Computed values

formula & system & functional & remark & result \\
\hline
IrCl(CO)3_ads + H_ads → Ir(CO)3_ads + HCl_ads over IrSi(011) with Si termination (cell axes b < a < c) & - & harmonic transition-state theory on rev-vdW-DF2 & this method missed its lab check on barriers; the barrier may be too low, as DFT didn't follow the whole path; a much lower path may exist & lg(k_f/s⁻¹) at 200 °C, site-normalised, unit coverages 0.1; lg(k_f/s⁻¹) at 300 °C, site-normalised, unit coverages 2.5; lg(k_f/s⁻¹) at 400 °C, site-normalised, unit coverages 4.2; log10 of the backward rate constant in site⁻¹ s⁻¹ at 300 °C and unit coverages 6.7 \\
free-standing (001) slab of monoclinic (P21/c) ZrO2 with 2 cation layers & H2O adsorbed on both faces, 2 per 27 Å² on each & HSE06 on r²SCAN+rVV10 geometries & not checked against measurements; sensitive to the arrangement of H; the k-mesh can miss a band edge & electron affinity from the bulk CBM, averaged over both surfaces 1.87 eV \\
CCHCCHCO on the (0001) surface of ruthenium & - & rev-vdW-DF2 & - & net atoms-in-molecules (AIM) charge of the adsorbate -1.39 e; work function change upon adsorption at one adsorbate per 1.02 nm² -0.18 eV; wavenumber of the stiffest harmonic adsorbate mode 3001 cm⁻¹ \\
a-InGaZnO4 (cooling rate 270 K/ps) & In atom (bonded to 5 O; 3.66 Å from the defect) at an O vacancy (charge 0; the missing O was bonded to 3 In and 1 Ga; nearest metals In at 1.5 Å, In at 2.1 Å, In at 2.4 Å, Ga at 2.8 Å and In at 3.7 Å) & HSE06 on r²SCAN geometries & such values missed their lab check, which had only other elements; a learned potential made the glass & nuclear quadrupole interaction constant C_Q(¹¹⁵In) 188 MHz \\
amorphous In-Ga-Zn oxide (In:Ga:Zn = 3:1:2) & Zn atom (bonded to 5 O; 3.65 Å from the defect) at an O vacancy (charge +2; the missing O was bonded to 1 In and 2 Zn; nearest metals Zn at 2.2 Å, In at 2.6 Å, Zn at 2.9 Å, Zn at 3.2 Å and In at 3.2 Å) & r2SCAN & such values missed their lab check; a learned potential made the glass; the sign means little, as η is near 1 & ⁶⁷Zn NMR quadrupolar coupling parameter C_Q -30.1 MHz; electric-field-gradient (EFG) asymmetry η 0.91 \\
Al(CH3CH(CH2)CH3)3F adsorbed on the Al-terminated RuAl(100) surface & - & rev-vdW-DF2 & - & shortest F–Al bond length between adsorbate and surface 1.84 angstrom; longest intra-adsorbate Al-C bond length 2.04 angstrom; longest C-C bond length in the adsorbate 1.54 angstrom; aluminum–fluorine bond length in the adsorbate 1.87 angstrom \\
Rh atom dissolved interstitially in amorphous ZrB2 & initial guess: largest voids, structure relaxed, mean across sites & r2SCAN & this method missed its lab check; a learned potential made the glass; other atoms move most in some hops; single hops understate the barrier to diffusion & lowest hopping barrier (single jump) 2.16 eV; E_sol at the saddle point of the easiest hop, referenced to bulk Rh 1.39 eV \\
gas-phase dissociation IrMe2⁺ → IrMe + CH3⁺ & - & ωB97M-V//ωB97X-D3(BJ) & not checked against measurements & dissociation energy D_0 4.44 eV \\
a 3-atom Al cluster on bare WC(0001), ending in W & lowest form found, unreacted with the surface & r²SCAN+rVV10 & this method missed its lab check & E_b = [n E_adatom/slab − E_cluster/slab − (n − 1) E_slab]/n 0.88 eV; energy required to detach a single atom from the cluster onto the bare surface as an isolated adatom 1.63 eV; E_form per atom (vs. bulk metal) -0.54 eV; per-atom atomisation energy of the adsorbed cluster into gas-phase atoms, leaving the clean slab 4.28 eV \\
Si(001)–Si2N2O interface & Si atom (bonded to 1 O at 1.68 Å and 3 Si at 2.33 to 2.53 Å; 1.1 Å into the Si from the interface) in a stack & PBEsol ΔSCF on HSE06 geometries & atoms' shifts narrowly missed their lab check; one small model of the interface; the frozen core made Si's shifts 12% too large in test molecules & Si 2p chemical shift from the average binding energy in the bulk-like region of the elemental Si 1.09 eV; initial-state contribution to the Si 2p core-level shift relative to the mean line inside the Si 0.89 eV; final-state contribution to the Si 2p core-level shift relative to the mean line inside the silicon 0.20 eV \\
gas-phase reaction Co(CO)4 → Co(CO)3 + CO & - & a collision-limit estimate on ωB97M(2)//PBE0-D3(BJ) & not checked against measurements; far from the other functionals & maximum possible log10 k∞ at 200 °C, k∞ in s⁻¹ -3.7; maximum possible log10 k∞ at 300 °C, k∞ in s⁻¹ 0.1; maximum possible log10 k∞ at 400 °C, k∞ in s⁻¹ 2.7 \\
the gas-phase dissociative ionization e⁻ + GaMe(iPr) → Ga(iPr)⁺ + CH3 + 2 e⁻ & - & B2GP-PLYP-D3(BJ)//ωB97X-D3(BJ) & not checked against measurements & thermochemical reaction threshold ΔE(0 K) 8.42 eV \\